{"formula": "Fe3Co5", "sg": "R-3m", "xc": "PBEsol", "D(E) averaged from about 0.4 eV below to about 0.4 eV above E_F [states/eV per atom]": 0.984, "electron spin polarization in an energy window around E_F [%]": -65.83, "highest spin magnetic moment among all atomic sites [μB]": 2.729}
{"formula": "ZrAu5Ag2", "sg": "No. 139", "xc": "MS1", "D(E) averaged from about 0.4 eV below to about 0.4 eV above E_F [states/eV per atom]": 0.359}
{"formula": "Zr3Sb4", "sg": "No. 139", "case": "Si substitutional on Sb (next to 4 Sb and 6 Zr), 25% Si", "xc": "WC", "D(E) averaged from about 0.4 eV below to about 0.4 eV above E_F [states/eV per atom]": 0.551}
{"formula": "MgFeCr3AlO8", "sg": "R3m", "case": "neutral Cr vacancy, 28-atom cell", "xc": "HSE06", "remark": "not the ground state", "D(E) averaged from about 0.4 eV below to about 0.4 eV above E_F [states/eV per atom]": 0.013, "total spin moment per cell [μB]": 24, "highest spin magnetic moment among all atomic sites [μB]": 3.976}
{"formula": "IrPd3Ni4Si8", "sg": "Cm", "case": "neutral Ni vacancy (site 2 of 3), 32-atom cell", "xc": "r²SCAN+rVV10", "D(E) averaged from about 0.4 eV below to about 0.4 eV above E_F [states/eV per atom]": 0.292}
{"formula": "Y2CuS", "sg": "No. 11", "xc": "r2SCAN", "D(E) averaged from about 0.4 eV below to about 0.4 eV above E_F [states/eV per atom]": 0.528}
{"formula": "ZrCuGeAs", "sg": "No. 129", "case": "Ni substitutional on Cu, 1 in 8", "xc": "LDA", "D(E) averaged from about 0.4 eV below to about 0.4 eV above E_F [states/eV per atom]": 0.221}
{"formula": "WPt2", "sg": "No. 71", "case": "Sn substitutional on Pt, 1 in 18", "xc": "HSE06", "D(E) averaged from about 0.4 eV below to about 0.4 eV above E_F [states/eV per atom]": 0.417}
{"formula": "NbRu2Cu", "sg": "No. 123", "case": "Au substitutional on Ru, 1 in 16", "xc": "PBEsol", "D(E) averaged from about 0.4 eV below to about 0.4 eV above E_F [states/eV per atom]": 0.815}
{"formula": "Ag3BiSe4", "sg": "No. 12", "xc": "HSE06", "D(E) averaged from about 0.4 eV below to about 0.4 eV above E_F [states/eV per atom]": 0.305}
{"formula": "Mg3Pd2AuGa3", "sg": "No. 189", "case": "Mn substitutional on Mg, 1 in 9", "xc": "HSE03", "D(E) averaged from about 0.4 eV below to about 0.4 eV above E_F [states/eV per atom]": 0.270, "electron spin polarization in an energy window around E_F [%]": -0.18, "total spin moment per cell [μB]": 4.504, "highest spin magnetic moment among all atomic sites [μB]": 4.465}
{"formula": "NbRh", "sg": "P4/mmm", "case": "In substituting for Nb, 25% In", "xc": "LDA", "D(E) averaged from about 0.4 eV below to about 0.4 eV above E_F [states/eV per atom]": 0.780}
{"formula": "Ti2Ni", "sg": "Fd-3m", "case": "Lu substituting for Ti (14-fold site), 1 in 16", "xc": "HSEsol", "D(E) averaged from about 0.4 eV below to about 0.4 eV above E_F [states/eV per atom]": 0.662}
{"formula": "AlB2-type YSi2", "xc": "r²SCAN+SOC", "D(E) averaged from about 0.4 eV below to about 0.4 eV above E_F [states/eV per atom]": 0.508}
{"formula": "Ca2Pt4ZnSn3", "sg": "P-4m2", "case": "neutral Sn vacancy (5-fold site), 30-atom cell", "xc": "BEEF-vdW", "D(E) averaged from about 0.4 eV below to about 0.4 eV above E_F [states/eV per atom]": 0.490}
{"formula": "IrNi", "sg": "No. 166", "case": "Pt substitutional on Ni, 1 in 16", "xc": "mBEEF", "D(E) averaged from about 0.4 eV below to about 0.4 eV above E_F [states/eV per atom]": 1.204}